Computed values

Ru(0001) surface with a 1/4 ML p(2×2) oxygen adlayer in hcp hollow sites, surface Ru atom (bonded to H and 9 Ru; 1.2 Å below the adsorbate-free surface's top heavy atom) beside intact adsorbed trimethyl(pyrrolidino)silane, adsorbate coverage of 0.99 per nm² / r²SCAN on r²SCAN+rVV10 geometries / Bader atomic charge q(Ru) in the electronic ground state: 0.00 e / atoms-in-molecules (AIM) charge on Ru with the core vacancy present and its charge counted: -0.29 e